crystal  space group  method  remark  magnetic moment [μB per atom]
pyrochlore iridate Ir2Y2O7  -  r2SCAN  the magnetic order is undecided  0.18
PdY2Sb2  P6_3mc  r2SCAN  -  0.00
Pt2UCaGe2  Pmn2_1  r2SCAN  -  0.00
SiTeS  P2_1/c  HSE06  -  0.00
HfOSe  P2_13  r2SCAN  -  0.00
TaW3  Immm  r2SCAN  -  0.00
InTiZrN  P-3m1  r2SCAN  -  0.00
Cd2Pd6H  Fm-3m  r2SCAN  -  0.00